formula	symmetry	system	functional	result
Li3Cu4Te4	P4mm	-	r²SCAN	E_f -0.51 eV per atom
MoFe7As16(101) surface	P2/m	slab: large	RPBE	DFT-RPBE adsorption energy E_ads of H 0.07 eV
Ba3(O2)4	P21/m	-	r²SCAN	shear elastic modulus 15 GPa; tensile modulus 40 GPa
InS	C2/m	-	rev-vdW-DF2	magnetic moment 0.00 μB/atom